{"formula": "SrZrN2", "sg": "I-42d", "xc": "r2SCAN", "magnitude of e²qQ/h at the Zr site [MHz]": 35.4, "highest nuclear quadrupole resonance frequency of zirconium [MHz]": 10.6, "electric field gradient (EFG) Vzz at nitrogen nuclei [×10²¹ V/m²]": 2.25, "asymmetry parameter η of the N EFG tensor": 0.77, "magnitude of e²qQ/h at the N site [MHz]": 1.11, "highest nuclear quadrupole resonance frequency of nitrogen [MHz]": 1.05}
{"formula": "RbAlTi2O6", "sg": "C2/c", "xc": "r2SCAN", "electron DOS mass mde [mₑ]": 5.9, "effective density of states at the conduction band edge at 300 K [cm^-3]": 3.6e+20, "energy of the next conduction band above the lowest one [eV]": 0.46, "mh* [mₑ]": 4.8, "m*_DOS,h [mₑ]": 9.9, "NV (300 K) [cm^-3]": 7.9e+20}
{"formula": "Nb2CoB2", "sg": "Immm", "xc": "r2SCAN", "CIELAB lightness L*": 77, "a*": -1, "CIELAB b*": 4, "metric chroma C*ab": 4}
{"formula": "hexagonal Tl3OI", "sg": "P6_3/mmc", "xc": "r2SCAN + spin-orbit coupling", "r²SCAN energy gap with spin-orbit interaction [eV]": 1.34}
{"formula": "tetragonal Cr2MnCo5", "sg": "I4/mmm", "xc": "r2SCAN", "magnetization M [μ_B/atom]": 0.0}
{"formula": "orthorhombic DySI", "sg": "Pmmn", "xc": "HSE06", "remark": "4f levels left out", "calculated smallest direct gap [eV]": 3.48, "calculated band gap with SOC [eV]": 3.30, "calculated lowest direct bandgap including spin-orbit interaction [eV]": 3.30}
{"formula": "trigonal SrYNi2As2", "sg": "P-3m1", "xc": "r2SCAN", "DOS-weighted average of E − EF over occupied As 4p states [eV]": -3.36}
{"formula": "Sr2Rh2Sn", "sg": "Fdd2", "xc": "r2SCAN", "ωp [eV]": 2.35, "root mean square (RMS) electron velocity on the Fermi surface [×10⁵ m/s]": 2.90, "figure of merit ρ0λ [×10⁻¹⁶ Ω m²]": 28.8, "plasma frequency along the direction where it is lowest [eV]": 1.66, "max. plasma freq. [eV]": 2.96, "electrical resistivity times electron mean free path (ρ·λ) for transport along the best axis [×10⁻¹⁶ Ω m²]": 20.3}